Simulation summary

A neutral cobalt-on-molybdenum antisite (Co$_\text{Mo}$) (site 2 of 2) in Mo$_{2}$Rh$_{3}$Co$_{3}$ [P-6m2, hexagonal] (24-atom simulation cell, with respect to the elemental phases) was studied in SOGGA (remark: doubtful: it includes the strain energy of another functional's geometry), where its E$_{form}$ equals 1.06 eV.

A neutral oxygen interstitial (O$_\text{i}$) in Nb$_{4}$V$_{2}$CN$_{5}$ [P3m1, trigonal] (48-atom simulation cell, with respect to the elemental phases) was studied in SOGGA (remark: doubtful: it includes the strain energy of another functional's geometry), where its E$_{form}$ equals 3.01 eV.

B1 ZrC was studied in PBEsol, where its lattice constant a equals 4.669 Å. Experimentally, it has a = 4.699 Å (NaCl type).

Within PBEsol, a neutral missing sodium atom (v$_\text{Na}$) (site 2 of 3) in Na$_{5}$PuO$_{6}$ [C2/m, monoclinic] (36-atom simulation cell, with respect to the elemental phases) is found to have an E$_{form}$ of 3.23 eV.